Computed values

La7NdRh2Ag6 [Fmm2] | HSE06 | electronic density of states near the Fermi level (within about 0.4 eV) 0.699 states/eV per atom | spin polarization around the Fermi energy -0.11 % | largest local spin magnetic moment μ_spin 1.030 Bohr magnetons
Ba4Au3Zn [Pmm2] | HSE06 | electronic density of states near the Fermi level (within about 0.4 eV) 0.641 states/eV per atom
Ca₂Pt₂Ga [P1̄, No. 2], Li_Ga center, 1 in every 6 substituted | HSE06 | electronic density of states near the Fermi level (within about 0.4 eV) 0.305 states/eV per atom
MnSn₂SbO₈ [Cmmm, No. 65], Ga_Sn center, 1 in every 4 substituted | PBEsol | electronic density of states near the Fermi level (within about 0.4 eV) 0.125 states/eV per atom | spin polarization around the Fermi energy -68.38 % | total magnetic moment per cell 5.056 Bohr magnetons | largest local spin magnetic moment μ_spin 2.232 Bohr magnetons
MoPd12Sn3 [P4/mmm] | r2SCAN | electronic density of states near the Fermi level (within about 0.4 eV) 0.418 states/eV per atom | spin polarization around the Fermi energy 28.42 % | largest local spin magnetic moment μ_spin 1.140 Bohr magnetons
Sr₃Pt₄Zn₄ [Immm, No. 71] | HSE12s (remark: doubtful) | electronic density of states near the Fermi level (within about 0.4 eV) 0.283 states/eV per atom
YAu₂Al₃ [P6/mmm, No. 191], Zn_Al center, 1 in every 18 substituted | r2SCAN | electronic density of states near the Fermi level (within about 0.4 eV) 0.257 states/eV per atom
Y4AuAg3 [P4/mmm], neutral Y-on-Au antisite, 32-atom cell | rVV10 | electronic density of states near the Fermi level (within about 0.4 eV) 1.005 states/eV per atom
Sr₂Rh₂GeSi [P4mm, No. 99], Siᵢ⁰ center, calculated in a cell of 24 atoms | r²SCAN+rVV10 | electronic density of states near the Fermi level (within about 0.4 eV) 0.406 states/eV per atom
TiCoNi₂Si₂ [P2₁/m, No. 11], v_Ni⁰ center (4-fold site), calculated in a cell of 24 atoms | HSE06 | electronic density of states near the Fermi level (within about 0.4 eV) 0.403 states/eV per atom
MoAl₅ [P6₃22, No. 182], Zr_Mo center, 1 in every 8 substituted | AM05 | electronic density of states near the Fermi level (within about 0.4 eV) 0.253 states/eV per atom
Pd₃In [Pm3̄m, No. 221], Sb_In center, 1 in every 8 substituted | optPBE-vdW | electronic density of states near the Fermi level (within about 0.4 eV) 0.741 states/eV per atom
La₈Ag₂Al [C2/m, No. 12] | PBEsol | electronic density of states near the Fermi level (within about 0.4 eV) 1.127 states/eV per atom | GH 10.76 GPa | E_Hill 29.62 GPa | Poisson's ratio (Voigt–Reuss–Hill average) 0.376 | vL (polycrystal) 2.820 km s⁻¹ | transverse elastic wave velocity in the polycrystal 1.255 km s⁻¹
Nb₆FeAs₂ [P31m, No. 157], v_As⁰ center, calculated in a cell of 27 atoms | AM05 | electronic density of states near the Fermi level (within about 0.4 eV) 0.748 states/eV per atom
CoSn2 [I4/mcm], Nb substituting for Sn, 6.25% Nb | rSCAN | electronic density of states near the Fermi level (within about 0.4 eV) 0.533 states/eV per atom
MgTaRu2 [Fm-3m] | r2SCAN | electronic density of states near the Fermi level (within about 0.4 eV) 0.695 states/eV per atom